When Al on a lattice site adjacent to As on a lattice site (Al_Ge–As_Ge) in Ge (exp. lattice, q = 0, C3v) is calculated with DFT (PBEsol), the average Al–Ge bond length (3 bonds of the defect Al, 64-site supercell, single k-point) is 2.443 Å.